Within revTPSS, neutral Al on the In site (Al_In) in InAlO3 (space group R3c) (periodic cell with 40 atoms) is found to have a theoretical width of the largest electronic gap close to E_F of 2.660 eV and a theoretical ε(lowest unoccupied) − ε(highest occupied) of 2.660 eV.